First-principles data

According to r2SCAN+SOC, rock-salt LuSe (Fm-3m) has a N(E) within ~0.4 eV of EF of 0.431 states/eV per atom.
According to r²SCAN, KAlSiO4 (I-4) has a unit cell dimension a of 5.323 Å, a c-axis lattice parameter of 7.594 Å, a calculated density of 2.442 g cm⁻³ and an average nearest-neighbor distance of 1.803 Å. As measured, KAlSiO4 (kaliophilite) has a density of 2.65 g/cm³ (X-ray density).
At the PET-MAD-S 1.6 (machine-learned potential) level, Sc2Al3AgSe8 (Imm2) shows a bulk modulus B of 66 GPa.
At the HSE06 level, Sr2AsI (R-3m) shows a unit cell dimension a of 4.618 Å, a c-axis lattice parameter of 23.60 Å, a calculated density of 4.311 g cm⁻³, an average nearest-neighbor distance of 3.207 Å, a shortest I nearest-neighbour distance of 3.574 Å and a d_max from I to its first coordination shell of 3.574 Å.
At the r²SCAN level, Mg2SiGeSe6 (R3) shows a volume of 21.9 Å3/atom.
At the MEAM (force field) level, MoPt3 (Pmmn) (-1.6% biaxial strain in the (100) plane) shows a strain energy per atom of 9.675 meV/atom and an average in-plane stress (σxx + σyy)/2 (tensile > 0) of -6.921 GPa.
According to PBEsol, CdZn4S3Te2 (R3m) (+1.5% biaxial strain in the (11-20) plane, other dimensions held) (remark: without LO-TO splitting) has a highest optical phonon frequency at Γ of 316 1/cm.
According to r²SCAN, VCu3 (Pm-3m) has a total magnetic moment per atom of 0.83 μ_B/atom.
According to r²SCAN, In4Al2AsPSb4 (C2) (at 1 GPa) has a calculated energy gap of 0.50 eV.
According to GW (G0W0 from PBE), NbS (P-6m2) has a N(E) within ~0.2 eV of EF of 0.609 states/eV per atom and a Fermi velocity averaged over the Fermi surface of 6.064 10⁵ m/s.
At the r2SCAN+D4 level, In5As2Sb3 (Imm2) (-4.5% biaxial strain in the (001) plane) shows a strain energy per atom of 30.59 meV/atom and an average in-plane stress (σxx + σyy)/2 (tensile > 0) of -3.570 GPa.
At the LDA level, SrMgSbH (P3m1) shows a formation energy per atom of -0.80 eV per atom.
According to PBEsol+D3(BJ), RbHgBiBr6 (P312) has a one-third of the trace of the high-frequency dielectric tensor of 3.803, a long-wavelength index of refraction (isotropic average) of 1.950 and a refractive index difference ne − no of -0.263.
According to r²SCAN, L12 TiPd3 (+0.75% biaxial strain in the (111) plane) (remark: without LO-TO splitting) has a highest optical phonon frequency at Γ of 213 1/cm.
At the r2SCAN+SOC level, CaIrSn (P4/nmm) shows a volume of 23.1 Å3/atom.
According to MACE-MPA-0 (machine-learned potential), BaCuBSe3 (C2/m) has an isotropic shear modulus μ (Hill approximation) of 9.16 GPa, a VRH Young's modulus of 24.33 GPa, a Hill-averaged Poisson ratio of 0.329, a polycrystalline longitudinal sound velocity of 2.750 km/s, a polycrystalline shear wave velocity of 1.389 km/s and a Debye temperature from elastic constants of 156.2 K.